When the reaction CH2N* → CH2* + N* on N/Ti-terminated TiN(100) is calculated with optB88-vdW//rev-vdW-DF2 (remark: not checked against measurements), the reaction energy at infinite separation of the adsorbed species is 2.06 eV.

When the gas-phase reaction SiHMe(OEt)2 + NH3 → SiH(NH2)(OEt)2 + CH4 is calculated with ωB97M-V//PBE0-D3(BJ), the ΔH_rxn at 298 K is -66.7 kJ mol⁻¹, the ΔG (298 K, 1 bar) is -65 kJ mol⁻¹, the ΔG (500 K, 1 bar) is -64 kJ mol⁻¹ and the ΔG (700 K, 1 bar) is -63 kJ mol⁻¹.

When the perovskite phase of SrHfO3 ((001) film at -2% biaxial strain, space group P21/m, pseudocubic axes a ≤ b) is calculated with LDA (remark: not checked against measurements), the unit cell parameter a is 3.956 Å, the unit cell parameter b is 3.956 Å, the c lattice parameter is 4.100 Å, the V per formula unit is 64.16 Å^3, the mean metal–anion–metal bridging angle between octahedra is 154.7 degrees and the largest cell-angle deviation Δθ_max from 90° is 0.2 degrees.

When the reaction MoOCl4* + SiCl3* → MoOCl3* + SiCl4* on Si-terminated Mo3Si(110) is calculated with harmonic transition-state theory on RPBE//rev-vdW-DF2, the 200 °C forward rate constant per site at unit coverages, log10(k/s⁻¹) is 1.3, the 300 °C forward rate constant per site at unit coverages, log10(k/s⁻¹) is 3.2, the 400 °C forward rate constant per site at unit coverages, log10(k/s⁻¹) is 4.6 and the log10 of the backward rate constant in site⁻¹ s⁻¹ at 300 °C and unit coverages is 8.0.

When tetrakis(dimethylamido)hafnium adsorbed on a full inhibitor layer of pyridine (bound by pyridine + H* → C5H6N*; 1.4 per nm²) on amorphous TiO2 film surface with an areal OH density of 4.1/nm² (1.46 nm² cell, gas at 10 Pa) is calculated with transition-state theory on optB88-vdW//r²SCAN+rVV10 (remark: not checked against measurements; one patch of a glass that a learned potential made; the reference layer relaxed to a lower form; with estimated vibrations), the log10 θeq of the intact molecule at 250 °C, neglecting reactions is -1.3.

We ran r2SCAN on zb-AlN with 2.08% of the cation sites and 2.08% of the N sites left vacant for charge compensation (stress-free, Al47N47 cell) and found that its a lattice parameter is 4.382 Å.

We ran r²SCAN+rVV10 on In single atom on defective free-standing 1H-WSe2 monolayer with a seven-atom vacancy (1 W + its 6 Se neighbours) (remark: this method missed its lab check; the empty opening is metastable) and found that its binding energy at the global-minimum site with respect to the free atom, positive if bound is 5.86 eV, its E_f at the lowest-energy site (μ_In = bulk In) is -3.21 eV and its most favourable site energy, adatom on the perfect sheet taken as zero is -5.03 eV.

We ran PBEsol on B2 OsTi (space group Pm-3m) (r2SCAN structure) and found that its ρ₀λ figure of merit in the constant-mean-free-path approximation is 19.0 ×10⁻¹⁶ Ω m².

We ran B2GP-PLYP-D3(BJ)//ωB97X-D3(BJ) on the gas-phase ion-pair formation e⁻ + Mo(NtBu)F → MoF⁻ + NtBu⁺ (rearranged) + e⁻ (remark: not checked against measurements; a ground state's spin is unsure) and found that its thermochemical threshold Eth(0 K) is 10.34 eV.

We ran rev-vdW-DF2//r²SCAN+rVV10 on tetrakis(dimethylamido)hafnium adsorbed on a full inhibitor layer of (dimethylamino)trimethylsilane (bound by SiMe3(NMe2) + H* → SiC3H9* + C2H7N; 2.5 per nm²), less one molecule per cell, on amorphous HfO2 with 6.7 OH per nm² (1.19 nm² cell) (remark: not checked against measurements; one patch of a glass that a learned potential made) and found that its molecular ΔE_ads (negative for binding) is -0.90 eV.

We ran transition-state theory on HSE06-D3(BJ)//r²SCAN+rVV10 on the reaction O-H* + Si2H6 → O-SiH3* + SiH4 on amorphous Al2O3 film surface with an areal OH density of 7.2/nm² (1.11 nm² cell, gas at 10 Pa) (remark: r2SCAN+rVV10 missed its lab check on sticking probabilities; one patch of a glass that a learned potential made; other bonds change too; the slab has a lower form) and found that its log10(k_rev/s⁻¹) at 250 °C is -6.4 and its decadic logarithm of the reaction probability per incident molecule at 250 °C is -6.4.

We ran HSE06 on the (As_C + O_C) complex in diamond (carbon) (in its lowest form at each charge) and found that its change in charged-state formation energy at EF = VBM, q = +1, hydrostatic ΔV/V = -1.5% is 544 meV, its change in charged-state formation energy at EF = VBM, q = +1, hydrostatic ΔV/V = +1.5% is -532 meV, its change in defect formation energy at -2% biaxial strain in the (001) plane, most favorable orientation, charge state +1, Fermi level at the VBM is 729 meV, its change in defect formation energy at +2% biaxial strain in the (001) plane, most favorable orientation, charge state +1, Fermi level at the VBM is -1308 meV, its formation enthalpy change of the defect in charge state +1 with uniaxial loading along [110] to -1% strain, preferred orientation, Fermi energy at the valence-band edge is 82 meV and its formation enthalpy change of the defect in charge state +1 with uniaxial loading along [110] to +1% strain, preferred orientation, Fermi energy at the valence-band edge is -424 meV.

We ran HSE06 on GaN (wurtzite), Sc content 16.7% of all cation sites, Sc in alternate (0001) layers only (stress-free, Ga40Sc8N48 cell) (remark: not checked against measurements) and found that its c-axis longitudinal speed of sound under open-circuit conditions is 7.73 km s⁻¹.

When the gas-phase reaction Pd(triaz)2 → Pd(triaz) + triaz (triaz: 1,3-diisopropyltriazenido) is calculated with a collision-limit estimate on ωB97M(2)//PBE0-D3(BJ) (remark: not checked against measurements), the log10 of an upper bound on the high-pressure rate constant in s⁻¹ at 200 °C is -16.1, the log10 of an upper bound on the high-pressure rate constant in s⁻¹ at 300 °C is -9.3 and the log10 of an upper bound on the high-pressure rate constant in s⁻¹ at 400 °C is -4.6.

We ran PBEsol on HSE06 geometries on an O vacancy (charge +2; 1.8 Å into the orthorhombic Hf0.5Zr0.5O2 from the interface; nearest its centre are O at 2.0 Å, O at 2.0 Å and Zr at 2.1 Å) in a stack of orthorhombic Hf0.5Zr0.5O2(100) on amorphous SiO2 (remark: atoms' shifts narrowly missed their lab check; one small model of the interface; the alloy is an ordered stand-in) and found that its initial-state O 1s BE shift due to the defect for the atom with the lower of 2 distinct values 2.0 Å from its center is 0.70 eV, its initial-state ΔBE(O 1s) due to the defect (single atom, higher ΔBE of 2 site types 2.0 Å from defect center) is 1.51 eV, its change in initial-state Zr 3d binding energy caused by the defect at one atom 2.1 Å from its centre is 0.71 eV, its change in initial-state O 1s binding energy caused by the defect at one atom 2.2 Å from its centre is 0.82 eV, its change in initial-state Hf 4f binding energy caused by the defect at one atom 2.2 Å from its centre is 0.69 eV and its change in initial-state Zr 3d binding energy caused by the defect at one atom 2.4 Å from its centre is 0.21 eV.

When CH2OH* ⟶ HCHO* + H* at the Si-terminated (011) facet of PtSi (lattice constants b < a < c) is calculated with rev-vdW-DF2 (remark: this method missed its lab check), the activation energy from the adsorbed reactant is 0.83 eV.

When AlMe2Cl adsorbed on GaN(10-10), with one F on each top Ga and one H on each top N (coverage 1.01 per nm², intact) is calculated with ωB97M-V//r²SCAN+rVV10 (remark: not checked against measurements; at best metastable, as a reacted form is lower in r2SCAN+rVV10), the E(adsorbate/surface) − E(surface) − ½E([AlMe2Cl]2) is -0.73 eV.

We ran RPBE at r²SCAN's lattice on the (N_Si + Te_Si) complex in elemental silicon (charge +1, C3v symmetry, local vibrational mode: the only one, 2-fold degenerate) and found that its harmonic mode frequency ω (64-site supercell, Brillouin zone sampled at one point) is 672 1/cm.

We ran ωB97M-V//r²SCAN+rVV10 on the reaction Hf(CH3)2* + F* + CH4(g) → Hf(CH3)3* + HF(g) at a top Hf atom (originally bonded to 6 F) on amorphous form of HfF4 (1.39 nm² cell) (remark: not checked against measurements; one site of one small amorphous model) and found that its reaction energy of ligand uptake is 2.83 eV.

When butanethiol adsorbed on pristine Cu(100) (1.01 nm² cell, gas at 10 Pa) is calculated with transition-state theory on r²SCAN+rVV10, the log10 θeq of the intact molecule at 250 °C, neglecting reactions is -1.6.

We ran PBEsol ΔSCF on r²SCAN+rVV10 geometries on an O atom (bonded to H and C, and to 2 Mo of the surface) of intact adsorbed hexafluoroacetylacetone (enol) on Mo(110), with half a layer of O in threefold hollows (2×1) (coverage 0.89 per nm²) (remark: its lab check passed, but had no case like this; at best metastable, as a reacted form is lower) and found that its oxygen 1s electron binding energy below the Fermi level after calibration against a single experimental peak is 533.83 eV.

When the reaction cyclo[CH2CH2CHCHCH2CHCHCH]* → cyclo[CCH2CH2CHCHCH2CHCH]* + H* on Rh(211) is calculated with optB88-vdW//rev-vdW-DF2 (remark: not checked against measurements), the reaction energy at infinite separation of the adsorbed species is -0.14 eV.

When an O vacancy near the interface of amorphous Al2O3 on amorphous InGaZn4O7 (1.3 Å into the amorphous Al2O3 from interface 2, at a site bonded to 2 Al + 1 In) is calculated with HSE06 (remark: one site in one model; one charge is only metastable; includes a wider rearrangement of the stack; a lower structure may be missing; this method missed its lab check; includes rebonding), the configuration coordinate displacement ΔQ for the +2/0 transition is 17.9 amu^½ Å.

When the gas-phase dissociative ionization e⁻ + Rh(MeCp)(C2H4)2 → Rh(C2H4)2⁺ + MeCp + 2 e⁻ is calculated with PBE0-D3(BJ)//ωB97X-D3(BJ) (remark: not checked against measurements; a ground state's spin is unsure), the thermochemical threshold Eth(0 K) is 10.20 eV.

When an In atom (bonded to 6 O; 2.75 Å from the defect) at interstitial H (charge -1; as a hydroxyl; nearest metals Zn at 2.4 Å, Zn at 2.5 Å, In at 2.7 Å, Zn at 2.8 Å and Zn at 3.3 Å) in amorphous In-Ga-Zn oxide (In:Ga:Zn = 1:1:2) is calculated with r2SCAN (remark: not checked against measurements; a learned potential made the glass; metals trap two of the electrons, and in HSE06 such forms are almost never as stable as charge +1; includes a lasting rearrangement of the glass; without the cell's charged background, about 0.2 eV higher per unit of positive charge; with the core hole its sign may differ), the initial-state chemical shift of the In 1s binding energy from its mean in the defect-free film is 0.07 eV and the ΔEB(In 1s, initial state) with respect to the same site in the defect-free cell is 0.31 eV.

We ran PBEsol ΔSCF on r²SCAN+rVV10 geometries on a C atom (bonded to H and 2 C; C-C 1.35 to 1.46 Å; the higher in binding energy of 2 such) of gaseous 1-methylcyclopentadiene (MeCpH) (isolated molecule) and found that its C 1s core-electron binding energy (CEBE) relative to vacuum after calibration to a single measured line is 290.21 eV and its C 1s binding energy shift relative to C bonded to 4 H in gas-phase CH4 is -0.63 eV.

We ran rev-vdW-DF2 on outward diffusion of H at the Al-terminated θ-CuAl2(001) surface (the most weakly bound atom of an adsorbed layer of 9.6 H atoms/nm² (7 per cell), with the others left on the surface, from its most stable site up to 2.15 Å deep to that on the surface) (remark: not checked against measurements; the saddle leads to a state with another adatom moved) and found that its overall electronic energy barrier (w/o ZPVE) is 0.42 eV, its shift in activation energy due to zero-point vibrations is -0.09 eV and its pre-exponential factor at 300 °C is 1.1e+13 s⁻¹.

We ran r²SCAN+rVV10 on rev-vdW-DF2 geometries on an ordered monolayer of the phosphonic acid C8H19O3P (R-PO(OH)2 → RPO3H* + ½ H2, R = octyl) on clean gold (111) surface (4.58 molecules per nm², 1 per cell) (remark: not checked against measurements; without the herringbone reconstruction) and found that its energy change per molecule on reaction of the gas with the uncoated surface (negative if energy is released) is -1.21 eV and its work function of the unfunctionalized surface is 5.25 eV.

We ran PBEsol on r²SCAN+rVV10 geometries on a freestanding (111)-oriented ZrO2 thin film 5 cation layers thick, cut from the ferroelectric orthorhombic Pca2_1 phase (polar axis c, with 1 × (O replaced by N on the positive face and O replaced by F on the negative face) per 46 Å² cell) (remark: not checked against measurements) and found that its E_surf (mean of both faces, relative to the crystal and free HF and NH3 and H2O at 0 K) is 1.29 J/m2, its energy relative to the bulk monoclinic (P21/c) phase and free HF and NH3 and H2O at 0 K is 422.2 meV per cation, its energy of the parent bulk crystal relative to the bulk monoclinic (P21/c) phase is 52.3 meV per cation, its energy change from the bare film (per pair of charges put on the faces, taking up HF and NH3 and giving off H2O, negative if favorable) is 0.024 eV and its electron potential energy in vacuum outside the positive polar surface minus that outside the negative one is -0.31 eV.

When an O atom (bonded to 2 In and 1 Ga at 1.80 to 2.15 Å) (the higher in coupling of 2 such) in amorphous oxide with a metal composition of In:Ga:Zn = 2:1:1 (defect-free, quenched sample 3) is calculated with LAK on r²SCAN geometries (remark: such values missed their lab check; a learned potential made the glass), the ¹⁷O quadrupolar coupling constant C_Q is 5.20 MHz.

We ran LAK on Pd5HgAs (space group P4/mmm) (r2SCAN structure) and found that its G/A (ballistic) across (001) is 0.555 ×10¹⁵ S/m², its G/A (ballistic) across (100) is 0.498 ×10¹⁵ S/m², its G/A (ballistic) across (110) is 0.549 ×10¹⁵ S/m², its G/A (ballistic) across (101) is 0.532 ×10¹⁵ S/m² and its G/A (ballistic) across (111) is 0.545 ×10¹⁵ S/m².

When the gas-phase reaction TeCl(NEt2) → TeCl + NEt2 is calculated with a collision-limit estimate on CCSD(T)//PBE0-D3(BJ) (remark: not checked against measurements; spin-orbit coupling is treated only roughly), the log10 of an upper bound on the high-pressure rate constant in s⁻¹ at 200 °C is -3.4, the log10 of an upper bound on the high-pressure rate constant in s⁻¹ at 300 °C is 0.4 and the log10 of an upper bound on the high-pressure rate constant in s⁻¹ at 400 °C is 3.1.